Computed values

We ran RPBE//rev-vdW-DF2 on Mo(110) with adsorbed MoO3 (remark: the same calculation in rev-vdW-DF2 missed its lab check; some starts fell apart, so it may be short-lived) and found that its adsorption energy, with more negative values meaning stronger binding is -4.48 eV and its formation energy (reference species: Mo(s), H2O(g), H2(g)) is -1.94 eV.
We ran HISS on a molybdenum interstitial defect (Mo(i)) in baddeleyite-type HfO2 (net spin 2 μB at charge +2 and 1 μB at charge +1, in a metastable form at charge +1) (remark: such values missed their lab check) and found that its vertical optical emission energy, conduction band to defect, charge +2 before capture is 1.33 eV and its vertical excitation energy from the defect level to the CBM, initial charge state +1 is 3.22 eV.
We ran DD-PBE0 on interstitial F in amorphous Ga2O3 (at a site where it rests at charge -1 as a fluoride ion, with F bonded to Ga at 1.89 Å, Ga at 2.07 Å, Fermi level at the conduction band minimum, against ½F2) (remark: a learned potential made the glass; not checked against measurements; one site in one model) and found that its energy of formation for charge state -1 is -4.24 eV.
When D023 Pd3Tl (r2SCAN structure) is calculated with r²SCAN, the mean Fermi velocity vF is 5.58 ×10⁵ m/s.
We ran r²SCAN on an O atom (bonded to 2 In and 2 Zn; 3.68 Å from the defect) at an O vacancy (charge 0; the missing O was bonded to 1 In, 1 Ga and 1 Zn; nearest metals In at 1.4 Å, Ga at 1.4 Å, Zn at 2.6 Å, Zn at 3.4 Å and Zn at 3.5 Å) in low-density a-InGaZnO4 (ρ = 5.24 g/cm³) (remark: not checked against measurements; a learned potential made the glass; with the core hole its sign may differ) and found that its O 1s binding energy shift in the initial-state approximation, relative to the O mean in the pristine film is -0.13 eV and its O 1s binding energy shift in the initial-state approximation, relative to the same atom without the defect is 0.07 eV.
We ran r²SCAN on F on O's site next to interstitial H in alpha-quartz SiO2 (P3221) (charge 0, C1 symmetry, atom: the defect's F, with 1 Si as neighbours) and found that its single-atom spring constant k_max along the stiffest direction with all other atoms clamped is 35.4 eV/Å², its on-site force constant along the intermediate principal axis (all other atoms fixed) is 4.10 eV/Å² and its on-site IFC (softest axis, other atoms fixed) is 3.64 eV/Å².
When tin-alloyed rutile TiO2 containing 1 Sn in place of Ti per 8 formula units ((001) film at -2% biaxial strain, space group Immm, the ideal rutile cell's axes a ≤ b) is calculated with LDA (remark: not checked against measurements; functionals give different space groups), the a-axis lattice constant is 4.486 angstrom, the lattice constant b is 4.486 angstrom, the unit-cell dimension c is 2.997 angstrom and the V_cell/Z is 30.15 Å³.
We ran PBEsol ΔSCF on r²SCAN geometries on a nitrogen–sulfur defect pair (N(i)–S(Si)) in c-Si (charge +1, atom: N with 3 Si at 1.71 to 1.76 Å, part of the defect) (remark: such values missed their lab check; one k-point can split like atoms by about 0.3 eV) and found that its N 1s binding energy minus that of nitrogen substituting for silicon in charge state -1 is -0.14 eV.
We ran transition-state theory on optB88-vdW//r²SCAN+rVV10 on methoxo(methyl)bis(methylcyclopentadienyl)hafnium adsorbed on a full inhibitor layer of bis(dimethylamino)dimethylsilane (bound by SiMe2(NMe2)2 → SiC6H17N2* + ½ H2; 1.9 per nm²), less one molecule per cell, on bare ruthenium(0001) (1.57 nm² cell, gas at 10 Pa) (remark: not checked against measurements; with estimated vibrations) and found that its log10 θeq of the intact molecule at 250 °C, neglecting reactions is -3.4.
We ran r²SCAN+rVV10 on Ti adatom on a free-standing 1T-TiS2 monolayer containing a single top-layer S vacancy (at the transition state for passing through) and found that its Δz from the sheet mid-plane (positive upward) is -1.41 angstrom, its Bader charge of Ti is 1.47 e, its Hirshfeld moment on Ti is 1.13 Bohr magnetons, its net spin moment is 4.03 Bohr magnetons, its d_min(Ti–S) is 2.24 angstrom and its nearest-neighbor Ti-Ti distance is 2.66 angstrom.
We ran RPBE on Mg at the Σ5 (001) twist grain boundary in fcc Cu (one solute atom per 0.64 nm²) (remark: only its sign in r2SCAN was checked against measurements) and found that its Δ(2γ_int) per solute atom in the Rice-Wang model, solute at its most stable site on either fracture surface (negative = embrittling) is -0.11 eV.
When a free-standing (001) slab of polar orthorhombic (Pca21) Hf0.5Zr0.5O2 with 8 cation layers (polar axis c, Hf and Zr in alternate planes, in-plane lattice relaxed, with areas as cut, bare, faces named by its polarization as cut) is calculated with r²SCAN+rVV10 (remark: not checked against measurements; the film left that phase as it relaxed, and what it became depends on the search), the ⟨dM–O⟩ for μ_2-O at the negative polar surface is 1.98 angstrom, the average Bader charge of O bonded to 2 cations at the negative polar face is -1.24 e, the ⟨dM–O⟩ for μ_4-O at the negative polar surface is 2.22 angstrom and the average Bader charge of O bonded to 4 cations at the negative polar face is -1.37 e.